When the (110) facet of Cs$_2$YAgF$_6$ (cesium yttrium silver fluoride) (Fm$\bar{3}$m) (10.0 Å thick film) is calculated with r2SCAN meta-GGA, the mean nearest-neighbor separation is 2.358 angstrom, the slab thickness between the outermost nuclei is 9.121 angstrom and the shortest interatomic distance d$_{min}$ is 2.094 angstrom.

We ran DFT (PBEsol) on a MnP-type platinum silicide(001) slab (11.8 Å thick film) and found that its mean nearest-neighbor separation is 2.405 angstrom, its slab thickness between the outermost nuclei is 10.81 angstrom and its shortest interatomic distance d$_{min}$ is 2.368 angstrom.

When the (010) facet of NaLiAl$_2$O$_4$ (sodium lithium aluminum oxide) (C2/m) (5.7 Å thick film) is calculated with DFT (PBEsol), the mean nearest-neighbor separation is 1.861 angstrom, the slab thickness between the outermost nuclei is 5.017 angstrom and the shortest interatomic distance d$_{min}$ is 1.751 angstrom.

When an intermetallic IrPtAl$_3$(11$\bar{2}$0) slab (P3m1) (6.3 Å thick film) is calculated with DFT (PBE), the mean nearest-neighbor separation is 2.504 angstrom, the slab thickness between the outermost nuclei is 4.228 angstrom and the shortest interatomic distance d$_{min}$ is 2.458 angstrom.

When the (110) facet of AlFe$_2$Si (aluminum iron silicide) (Fm$\bar{3}$m) (5.9 Å thick film) is calculated with DFT (PBEsol) (remark: doubtful), the mean nearest-neighbor separation is 2.383 angstrom, the slab thickness between the outermost nuclei is 4.423 angstrom and the shortest interatomic distance d$_{min}$ is 2.355 angstrom.

When the (11$\bar{2}$0) facet of ScCu$_2$AlO$_4$ (scandium copper aluminum oxide) (P$\bar{3}$m1) (4.5 Å thick film) is calculated with DFT-LDA, the mean nearest-neighbor separation is 1.822 angstrom, the slab thickness between the outermost nuclei is 3.042 angstrom and the shortest interatomic distance d$_{min}$ is 1.765 angstrom.

We ran rev-vdW-DF2 on a 2D form of PbSnSe$_3$ (lead tin selenide) (R3m) (3-layer slab) and found that its mean nearest-neighbor separation is 2.805 angstrom, its thickness between the outermost atoms is 26.68 angstrom and its mean layer spacing is 9.743 angstrom.

When the (11$\bar{2}$0) facet of LiGaSe$_2$ (lithium gallium selenide) (R3m) (12.2 Å thick film) is calculated with DFT (PBE), the mean nearest-neighbor separation is 2.393 angstrom, the slab thickness between the outermost nuclei is 11.30 angstrom and the shortest interatomic distance d$_{min}$ is 2.284 angstrom.

When a film with its surfaces parallel to the (0001) planes of Co (cobalt) (t ≈ 8 Å, outermost Co atoms replaced with Cu) is calculated with DFT (PBEsol), the mean nearest-neighbor separation is 2.419 angstrom, the thickness between the outermost atoms is 6.057 angstrom and the substituent–host nearest-neighbor distance in the film is 2.518 angstrom.

We ran DFT (PBE) on the (100) facet of CoAl (cobalt aluminide) (Pmmn) (8.0 Å thick film) and found that its mean nearest-neighbor separation is 2.429 angstrom, its slab thickness between the outermost nuclei is 6.869 angstrom and its shortest interatomic distance d$_{min}$ is 2.389 angstrom.

We ran DFT (PBEsol) on an intermetallic IrSn$_2$(110) slab (Fm$\bar{3}$m) (11.2 Å thick film) and found that its mean nearest-neighbor separation is 2.704 angstrom, its slab thickness between the outermost nuclei is 9.082 angstrom and its shortest interatomic distance d$_{min}$ is 2.650 angstrom.

We ran DFT (PBEsol) on the (110) surface of rock-salt CsF (Fm-3m) (17.1 Å film) and found that its mean nearest-neighbor separation is 2.884 angstrom, its slab thickness between the outermost nuclei is 14.70 angstrom and its shortest interatomic distance d$_{min}$ is 2.823 angstrom.

We ran PBE+D3(BJ) on a sheet of HfSe2 (P63/mmc) (2 layers) and found that its mean nearest-neighbor separation is 2.691 angstrom, its thickness between the outermost atoms is 9.801 angstrom and its mean layer spacing is 6.433 angstrom.

When the (110) facet of HfZrCrN$_3$ (hafnium zirconium chromium nitride) (I4mm) (6.7 Å thick film) is calculated with DFT (PBE), the mean nearest-neighbor separation is 2.134 angstrom, the slab thickness between the outermost nuclei is 4.647 angstrom and the shortest interatomic distance d$_{min}$ is 2.074 angstrom.

We ran rev-vdW-DF2 on a 2D form of Ta$_2$PdS$_6$ (tantalum palladium sulfide) (C2/m) (2-layer slab) and found that its mean nearest-neighbor separation is 2.411 angstrom, its thickness between the outermost atoms is 9.520 angstrom and its mean layer spacing is 5.863 angstrom.

We ran DFT (PBEsol) on a thortveitite-type magnesium pyroarsenate(110) slab (C2/m) (10.2 Å thick film) and found that its mean nearest-neighbor separation is 1.761 angstrom, its slab thickness between the outermost nuclei is 9.514 angstrom and its shortest interatomic distance d$_{min}$ is 1.688 angstrom.

We ran r2SCAN meta-GGA on an intermetallic NbWMo(010) slab (Fmm2) (6.8 Å thick film) and found that its mean nearest-neighbor separation is 2.725 angstrom, its slab thickness between the outermost nuclei is 4.665 angstrom and its shortest interatomic distance d$_{min}$ is 2.686 angstrom.

When the (001) facet of CoSbS (cobalt antimony sulfide) (P2$_1$3) (8.8 Å thick film) is calculated with DFT (PBE), the mean nearest-neighbor separation is 2.297 angstrom, the slab thickness between the outermost nuclei is 7.373 angstrom and the shortest interatomic distance d$_{min}$ is 2.170 angstrom.

We ran r2SCAN meta-GGA on a Ga$_2$Al$_3$PSb$_4$(11$\bar{2}$0) slab (R3m) (6.4 Å thick film) and found that its mean nearest-neighbor separation is 2.561 angstrom, its slab thickness between the outermost nuclei is 4.929 angstrom and its shortest interatomic distance d$_{min}$ is 2.312 angstrom.

We ran DFT (PBEsol) on a Cu$_2$GeSe$_4$(101) slab (I$\bar{4}$2m) (9.5 Å thick film) and found that its mean nearest-neighbor separation is 2.314 angstrom, its slab thickness between the outermost nuclei is 8.564 angstrom and its shortest interatomic distance d$_{min}$ is 2.261 angstrom.

When a hcp hafnium(11$\bar{2}$0) slab (6.4 Å thick film) is calculated with DFT (PBE), the mean nearest-neighbor separation is 3.023 angstrom, the slab thickness between the outermost nuclei is 4.516 angstrom and the shortest interatomic distance d$_{min}$ is 3.023 angstrom.

When the (100) facet of YSc$_2$InN$_4$ (yttrium scandium indium nitride) (I$\bar{4}$m2) (4.6 Å thick film) is calculated with DFT (PBEsol), the mean nearest-neighbor separation is 2.170 angstrom, the slab thickness between the outermost nuclei is 2.677 angstrom and the shortest interatomic distance d$_{min}$ is 2.089 angstrom.

We ran DFT (PBEsol) on a film with its surfaces parallel to the (001) planes of Y$_2$Al$_3$As$_2$ (yttrium aluminum arsenide) (~14 Å thick, indexed on the ordered crystal's axes, outermost As replaced by Bi) and found that its mean nearest-neighbor separation is 2.797 angstrom, its thickness between the outermost atoms is 13.06 angstrom and its substituent–host nearest-neighbor distance in the film is 2.927 angstrom.

We ran r2SCAN+rVV10 on a 2D form of PtTe (platinum telluride) (R$\bar{3}$m) (2-layer slab) and found that its mean nearest-neighbor separation is 2.603 angstrom, its thickness between the outermost atoms is 10.76 angstrom and its mean layer spacing is 6.770 angstrom.

When an ordered Hg$_{0.25}$Zn$_{0.75}$S(010) slab (Cm) (5.8 Å thick film) is calculated with DFT (PBEsol), the mean nearest-neighbor separation is 2.296 angstrom, the slab thickness between the outermost nuclei is 4.385 angstrom and the shortest interatomic distance d$_{min}$ is 2.242 angstrom.

We ran DFT (PBE) on the (110) surface of zinc-blende AlAs (F-43m) (10.1 Å film) and found that its mean nearest-neighbor separation is 2.464 angstrom, its slab thickness between the outermost nuclei is 8.549 angstrom and its shortest interatomic distance d$_{min}$ is 2.442 angstrom.

When a film with its surfaces parallel to the (10$\bar{1}$0) planes of PtSb (platinum antimonide) (t ≈ 11 Å, outermost Sb atoms replaced with Sn) is calculated with DFT (PBE), the mean nearest-neighbor separation is 2.738 angstrom, the thickness between the outermost atoms is 9.405 angstrom and the substituent–host nearest-neighbor distance in the film is 2.798 angstrom.

We ran rev-vdW-DF2 on a 2D form of SnBiSbTe$_4$ (R3m) (1 ML) and found that its mean nearest-neighbor separation is 3.092 angstrom, its thickness between the outermost atoms is 11.24 angstrom and its length of lattice vector a is 4.374 angstrom.

We ran DFT-LDA on a rutile vanadium dioxide(001) slab (P4$_2$/mnm) (8.2 Å thick film) and found that its mean nearest-neighbor separation is 1.807 angstrom, its slab thickness between the outermost nuclei is 6.938 angstrom and its shortest interatomic distance d$_{min}$ is 1.772 angstrom.

We ran PBE+D3(BJ) on a 2D form of Ga$_3$SeS$_2$ (C2/m) (2-layer slab) and found that its mean nearest-neighbor separation is 2.381 angstrom, its thickness between the outermost atoms is 12.77 angstrom and its mean layer spacing is 7.821 angstrom.

When the (010) surface of YZrPt2 (Amm2) (5.3 Å film) is calculated with DFT (PBEsol), the mean nearest-neighbor separation is 2.734 angstrom, the slab thickness between the outermost nuclei is 3.502 angstrom and the shortest interatomic distance d$_{min}$ is 2.685 angstrom.

When the (110) facet of FeNi$_3$B$_2$ (iron nickel boride) (Fmm2) (5.4 Å thick film) is calculated with DFT (PBEsol) (remark: not the ground state), the mean nearest-neighbor separation is 2.017 angstrom, the slab thickness between the outermost nuclei is 4.547 angstrom and the shortest interatomic distance d$_{min}$ is 1.952 angstrom.